Computed values

Within r2SCAN+rVV10, the band of the rock of CH2 bonded to C and Zn (mixed with the rock of CH3 bonded to C; one mode per cell) at the reacting site before the step O-H* + O-ZnEt* → (O)2Zn* + C2H6 (earlier: ZnEt2 binds at O-H and loses Et as C2H6) on OH-terminated amorphous InGaZnO4 (6.9 OH nm⁻²) (cell area 1.2 nm²) (remark: one small patch, and a learned potential made the glass) is found to have a band composition (share of the assigned motion) of 72 %.

The band of the bend of OH bonded to two Al (one mode per cell) at the reacting site after the step O-MoCl4* + H2O → O-MoCl3(OH)* + HCl (earlier: MoCl5 binds at O-H and loses Cl as HCl) on α-Al2O3(0001) (hydroxylated, bridging OH: 15.3 nm⁻²) (cell area 1.4 nm²) was studied in r2SCAN+rVV10 (remark: the product may have lower forms), where its band composition (share of the assigned motion) equals 76 %.

The band of the symmetric Hf-Cl stretch of Cl bonded to Hf (one mode per cell) at the reacting site after the step O-H* + HfCl4 → O-HfCl3* + HCl on β-Si3N4(0001) with 6.0 OH and 6.0 NH per nm² (1.5 nm² cell) was studied in r2SCAN+rVV10 (remark: the product may have lower forms; less sure, as it couples to atoms that were held), where its band composition (share of the assigned motion) equals 76 %.

Within r2SCAN+rVV10, the band of the antisymmetric Hf-O stretch of O bonded to three Hf (mixed with the skeletal bend at Hf bonded to seven O; antisymmetric Hf-O stretch of O bonded to two Hf; one mode per cell) at the reacting site before the step (O)2HfCl2* + H2O → (O)2HfCl(OH)* + HCl (earlier: HfCl4 binds at O-H and loses Cl as HCl, then the grafted group loses Cl as HCl to another O-H) on hydroxylated monoclinic HfO2(-111) slab carrying 2.3 bridging and 2.3 terminal OH groups per square nanometer (cell area 1.3 nm²) (remark: less sure, as it couples to atoms that were held) is found to have a band composition (share of the assigned motion) of 46 %.